crystal  space group  system  functional  remark  result  lab value
NbTe2  -  nanosheet  AM05  -  lowest optical phonon at the zone centre (negative if imaginary) 93.30 cm⁻¹  -
InGaO3  R3c  -  DFT (PBEsol)  -  lowest optical phonon at the zone centre (negative if imaginary) 133.7 cm⁻¹; mean electronic relative permittivity 4.783; long-wavelength refractive index (mean over directions) 2.187  -
tetragonal NaO4I  No. 88  -  CHGNet 0.3.0 (machine-learned potential)  -  lowest optical phonon at the zone centre (negative if imaginary) -80.66 cm⁻¹  -
trigonal WSSe  No. 164  uniaxial strain ∥ [1-100]: +2.4%  optB88-vdW  -  lowest optical phonon at the zone centre (negative if imaginary) 21.34 cm⁻¹  -
tetragonal Cu2CdZnO4  No. 123  -  DFT (PBEsol)  -  lowest optical phonon at the zone centre (negative if imaginary) 86.07 cm⁻¹  -
CdGa2O4  I-4  -  MACE-MPA-0 (machine-learned potential)  -  lowest optical phonon at the zone centre (negative if imaginary) 95.01 cm⁻¹  -
rhombohedral PbSiSb2  No. 160  -  DFT-LDA  -  lowest optical phonon at the zone centre (negative if imaginary) 29.52 cm⁻¹  -
orthorhombic W2MoSi6  No. 21  biaxially strained by +1% in the (001) plane  DFT (PBEsol)  -  lowest optical phonon at the zone centre (negative if imaginary) 155.0 cm⁻¹  -
cubic Cs2ClBr  No. 225  -  r2SCAN meta-GGA  -  lowest optical phonon at the zone centre (negative if imaginary) 59.47 cm⁻¹  -
triclinic RuAs4  No. 2  -  PET-OMAD-S (machine-learned potential)  -  lowest optical phonon at the zone centre (negative if imaginary) 96.60 cm⁻¹  -
insoluble anhydrite (CaSO4)  -  ε_biax = -4.5% in the (010) plane, all other strains zero  DFT (PBEsol)  -  lowest optical phonon at the zone centre (negative if imaginary) 23.00 cm⁻¹; mean electronic relative permittivity 2.865; long-wavelength refractive index (mean over directions) 1.692  unstrained CaSO4 (anhydrite, Cmcm): electronic permittivity = 2.5 (polycrystal, at optical frequencies), refractive index = 1.575
NbC  P63/mmc  -  DFT (PBE)  -  lowest optical phonon at the zone centre (negative if imaginary) 235.5 cm⁻¹  -
GaTe  -  nanosheet  PET-OMAD-S (machine-learned potential)  -  lowest optical phonon at the zone centre (negative if imaginary) 42.47 cm⁻¹  -
SrO2  I4/mmm  on the lattice of SrN2  PET-OMAD-S (machine-learned potential)  -  lowest optical phonon at the zone centre (negative if imaginary) -215.9 cm⁻¹  -
tetragonal NbP  No. 109  biaxially strained by -0.8% in the (001) plane  DFT (PBEsol)  -  lowest optical phonon at the zone centre (negative if imaginary) 187.2 cm⁻¹  -
trigonal HgCd3S2Se2  No. 156  ε_biax = +3% in the (0001) plane, all other strains zero  Stillinger-Weber (force field)  -  lowest optical phonon at the zone centre (negative if imaginary) 45.60 cm⁻¹  -
FeSe  -  nanosheet, in-plane ε_xx = ε_yy = -0.8%  PET-OMat-S (machine-learned potential)  -  lowest optical phonon at the zone centre (negative if imaginary) 135.3 cm⁻¹  -
orthorhombic WSi2O6  No. 21  -  PET-OMat-S (machine-learned potential)  -  lowest optical phonon at the zone centre (negative if imaginary) 49.12 cm⁻¹  -
tetragonal In5Ga3N8  No. 81  -  PET-OMAD-S (machine-learned potential)  -  lowest optical phonon at the zone centre (negative if imaginary) 92.81 cm⁻¹  -
cubic SrHfS3  No. 221  -  DFT (PBE)  -  lowest optical phonon at the zone centre (negative if imaginary) -61.25 cm⁻¹  -
tetragonal Na2Mn2AsP  No. 99  -  MACE-MPA-0 (machine-learned potential)  not the ground state  lowest optical phonon at the zone centre (negative if imaginary) 121.8 cm⁻¹  -
AgCoO2  R-3m  +1.5% uniaxial strain along [0001]  DFT (PBEsol)  -  lowest optical phonon at the zone centre (negative if imaginary) 87.89 cm⁻¹  -
3R-CuInO2  -  biaxially strained by +1% in the (10-10) plane  PET-OMat-S (machine-learned potential)  -  lowest optical phonon at the zone centre (negative if imaginary) 121.2 cm⁻¹  -
tetragonal Zr2Rh  No. 140  ε_biax = -2.25% in the (001) plane, all other strains zero  DFT (PBEsol)  -  lowest optical phonon at the zone centre (negative if imaginary) 99.81 cm⁻¹  -